Calculated properties

| formula | case | functional | remark | result |
|---|---|---|---|---|
| atomic Nb on Si-terminated NbSi2(10-12) with 15.6 Si per nm² preadsorbed | supercell area of 1.53 nm² | RPBE//rev-vdW-DF2 | the same calculation in rev-vdW-DF2 missed its lab check on clean surfaces; the surface itself rearranges; the layer rearranges into a lower form than its reference; an adsorbed state may be short-lived; the layer has a lower arrangement that the search missed; the layer is metastable | formation energy relative to the Nb bulk phase -1.00 eV; ΔΔE_ads vs. clean surface (positive = weaker binding) -1.15 eV |
| CH3CHOH on F-precovered Ru(0001) (11.8 F/nm²) | supercell area of 1.02 nm² | rev-vdW-DF2 | this method missed its lab check on clean surfaces; includes a transfer of charge that depends on the cell, and is probably overstated | reaction energy to form it from the gases CH4, H2O and H2 0.57 eV |
| oxygen interstitial (O_i) in a-In-Ga-Zn-O with In:Ga:Zn = 2:1:2 | relative to (1/2)O2 with E_F at the CB minimum, site whose relaxed q = 0 state is a peroxy group, bonds in Å: first O to Ga 1.88 and In 2.24, second O to In 2.19 and 2.24 | DD-PBE0 | a learned potential made the glass; not checked against measurements, and a related check on crystals missed; one site in one model | E_f (q = 0) 0.95 eV |
| interstitial H near the SiO2/Al0.25Ga0.75N interfaces on both polar faces | 4.8 Å into the Al0.25Ga0.75N from interface 2, the N face, (000-1), of Al0.25Ga0.75N against SiO2, bonded to 1 N at charge +1, bonded to 3 Al at charge -1, Fermi level at the VBM of Al0.25Ga0.75N, against H2 molecules | r²SCAN | one site in one model; not checked against measurements | E_f (q = +1) -0.30 eV; E_f (q = 0) 2.79 eV; E_f (q = -1) 3.98 eV |
| SiH3SiH2SiH2 adsorbed on the Ni/Si-terminated (111) surface of NiSi precovered with 1.3 iPr-amd per nm² | 1.54 nm² cell, iPr-amd: N,N'-diisopropylacetamidinate | rev-vdW-DF2 | this method missed its lab check on clean surfaces | formation energy with SiH4(g) and H2(g) as reference states -0.97 eV |
| COOH on EtCp-precovered Ir(211) (1.6 EtCp/nm²) | supercell area of 1.82 nm² | optB88-vdW//rev-vdW-DF2 | the same calculation in rev-vdW-DF2 missed its lab check on clean surfaces | reaction energy to form it from the gases H2O, CH4 and H2 0.54 eV |
| interstitially incorporated C close to where the SiO2 film meets the 4H-SiC(1-100) substrate | 5.7 Å into the amorphous SiO2 from interface 1, bonded to 1 O + 1 Si at charge +2, bonded to 1 O + 2 Si at charge -2, Fermi level at the VBM of 4H-SiC, against graphite | r²SCAN | one site in one model; includes a wider rearrangement of the stack; its depth differs with its charge; not checked against measurements | E_f (q = +2) 4.11 eV |
| Zr(cyclo[C(CH2)CHCHCHCH])(CH3O)(MeCp)(CH3) adsorbed on Si-terminated ZrSi2(021) (axes c < a < b) | - | optB88-vdW//rev-vdW-DF2 | the same calculation in rev-vdW-DF2 missed its lab check | formation energy relative to Zr(s), CH4(g), H2O(g) and H2(g) 9.86 eV |
| CHCHCHCHCHCHO adsorbate on Rh(100) | - | RPBE//rev-vdW-DF2 | the same calculation in rev-vdW-DF2 missed its lab check | reaction energy to form it from the gases CH4, H2O and H2 7.26 eV |
| O at an interstitial site near the interface between HfO2/SiO2 and strained Si0.75Ge0.25(001) (in-plane lattice parameter of Si) | 0.0 Å into the Si0.75Ge0.25 from interface 1, the upper (001) face of Si0.75Ge0.25 against SiO2, bonded to 2 Si at charge 0, bonded to 2 Si at charge -2, Fermi level at the VBM of Si0.75Ge0.25, against O2 molecules | HISS | one site in one model; its rebonding leaves an atom further out short of a bond; not converged with the cell's size; not checked against measurements | E_f (q = -1) -0.74 eV |
| Ta(CH3)2(NH) on N-terminated ε-TaN(10-11) | - | r²SCAN+rVV10//rev-vdW-DF2 | the same calculation in rev-vdW-DF2 missed its lab check | formation energy relative to Ta(s), CH4(g), NH3(g) and H2(g) -1.92 eV |
| SiH2Cl* on CH3-precovered Si-terminated t-WSi2(112) (4.8 CH3 per nm²) | supercell area of 1.24 nm² | rev-vdW-DF2 | this method missed its lab check on clean surfaces; the surface itself rearranges; the layer rearranges into a higher form than its reference, and a lower one may exist | reaction energy to form it from the gases SiH4, HCl and H2 -0.86 eV; ΔΔE_ads vs. clean surface (positive = weaker binding) 0.84 eV |
| hydrogen interstitial defect in a-In-Hf-O, In/Hf = 5/1 | averaged across sites, E_F at the CBM, relative to half the H2 energy | HISS | a learned potential made the glass; not checked against measurements | E_f (q = +1) -0.37 eV; formation energy in charge state -1 (hydride configurations only for charge -1) 0.72 eV |
| interstitial H near the interface of Al2O3 on Al0.25Ga0.75N(0001) | 4.6 Å into the amorphous Al2O3 from interface 2, the N face, (000-1), of Al0.25Ga0.75N against Al2O3, bonded to 1 O at charge +1, bonded to 2 Al at charge -1, Fermi level at the VBM of Al0.25Ga0.75N, against H2 molecules | HSE06 | one site in one model; not checked against measurements | E_f (q = 0) 2.47 eV; E_f (q = -1) 3.91 eV |
| oxygen vacancy near the interface of silicon (001) with Si2N2O | d = 2.3 Å into a-Si2N2O from interface 1, 2 Si nearest neighbors, E_F − E_V(Si) = 0, O2-molecule chemical potential | r²SCAN | one site in one model; not checked against measurements | E_f (q = 0) 5.41 eV |
| atomic O adsorbed on Ru/Si-terminated CsCl-type RuSi(110) precovered with 10.3 O per nm² | supercell area of 0.97 nm² | RPBE//rev-vdW-DF2 | the same calculation in rev-vdW-DF2 missed its lab check on clean surfaces; the surface itself rearranges; the layer rearranges into a lower form than its reference; may include a further rebuilding of the surface | formation energy with H2O(g) and H2(g) as reference states -0.04 eV; ΔΔE_ads vs. clean surface (positive = weaker binding) -0.30 eV |